Simulation summary

## orthorhombic Pd₃Rh₃Zr₂ (Pmmm), compare: mixture
RPBE against the same mixture relaxed again results
RPBE energy relative to the mixture of competing phases: 40 meV/atom

## monoclinic Ti₇Zr₅O₂₄ (Pc), magnesium interstitial (Mgᵢ)
the study of a defect (r²SCAN, against HSE06's band edges, with one trapped carrier's self-interaction removed) results
defect formation energy (DFE) with EF at the center of the band gap, under defect-favoring growth conditions: -0.88 eV
interstitial formation energy at mid-gap (elemental reference): -3.16 eV

## γ-FeLiO₂(100) slab, on: cation
r²SCAN+U results
CO adsorption energy at a metal or metalloid cation site: -0.16 eV
H₂O adsorption energy at a metal or metalloid cation site: -0.54 eV
adsorption energy difference (CO minus H₂O) at a metal or metalloid cation site: 0.38 eV

## trigonal CuBiTe₂(0001) slab (P3m1)
r²SCAN+rVV10 results
specific surface energy: 0.27 J/m^2

## SmVO3 (Pnma)
r²SCAN+U results
ρ: 7.12 g/cm^3
energy above the convex hull of competing phases: -90 meV/atom
experiment: density = 7.03 g/cm³ (perovskite, from unit-cell volume)

## orthorhombic Al₄NiMg (Cmcm)
r²SCAN results
r.m.s. velocity on the Fermi surface: 8.59 10⁵ m/s
plasma frequency for light polarized along a: 7.09 eV
ωp (E ∥ b): 4.30 eV
Drude plasma frequency for E ∥ c: 6.07 eV

## tetragonal AgPt₄Fe₃ (P4/mmm), double counting: fixed, kelvin: 600
r²SCAN+DMFT at 600 K with a fixed double counting, paramagnetic results
DMFT gap in the paramagnetic phase: 0.0 eV

## monoclinic Be₇ZnCd₂₄O₃₂ (Cm)
HSE results
mean atomic volume: 13.4 A^3/atom